Formula & Space group & System & Method & Result \\
\hline
AgPd$_{8}$ & I4/mmm, No. 139 & (001) biaxial strain, ε = +3.6% & v2-sregTM & DOS within ~0.2 eV of E$_{F}$ 1.748 states/eV per atom \\
CdMnO$_{3}$ & I4/mcm, No. 140 & lattice fixed to that of CdTiO$_{3}$ & hybrid DFT (HSE06) & maximum atom-resolved spin moment 3.076 μB \\